Calculated properties

Q: What does DD-PBE0 on HSE06 geometries give for substitutional Sr on the Ga site (SrGa) in GaN (charge +1, spin 1, about Cs symmetry, nucleus: Ga with 4 N at 1.92 to 1.96 Å, 1.96 Å from the atom with the most spin, mean of 2 alike) (remark: the isotropic part lacks core polarization)?
A: The A_iso(⁶⁹Ga) is -44.6 MHz and the anisotropic part (A∥ − a_iso)/2 of the ⁶⁹Ga hyperfine interaction is 0.89 MHz.

Q: What does hybrid DFT (HSE06) give for Li on Ga's site in β-Ga2O3 (C2/m) (charge -1, spin 1/2, on the Ga site with 4 O at a mean 1.84 Å, about Cs symmetry, nucleus: Ga with 4 O at 1.83 to 1.86 Å, 4.27 Å from the atom with the most spin) (remark: the isotropic part lacks core polarization)?
A: The A_iso(⁶⁹Ga) is -3.64 MHz and the anisotropic part (A∥ − a_iso)/2 of the ⁶⁹Ga hyperfine interaction is 0.23 MHz.